Calculated properties

HISS gives the (10-10) face of hexagonal SnCdEu in P63mc, No. 186 (8.5 Å film) a spin polarisation in the vicinity of the Fermi level of 36.00 % and a highest spin moment of any atom of 7.086 μ_B.